[DFT (r2SCAN)] GaN(0001)/Zn interface: interfacial energy γ = 1.16 J m⁻²
[DFT (r2SCAN)] AlN(0001)/PtSi interface: interfacial energy γ = 1.47 J m⁻²
[DFT (r2SCAN)] C49-TiSi2 on F-terminated diamond(001): interfacial energy γ = -2.72 J m⁻²
[DFT (r2SCAN)] Au on 4H-SiC(0001): interfacial energy γ = 1.38 J m⁻²
[DFT (r2SCAN)] Mg2Y on AlN(10-10): interfacial energy γ = 1.32 J m⁻²
[DFT (r2SCAN)] Cd₂SeTe(001)/NbB₂ interface: interfacial energy γ = 1.37 J m⁻²
[DFT (r2SCAN)] N-terminated diamond(110)/PdSn interface: interfacial energy γ = 6.83 J m⁻²
[DFT (r2SCAN)] N-terminated diamond(001)/Sc₃RuC₄ interface: interfacial energy γ = 1.60 J m⁻²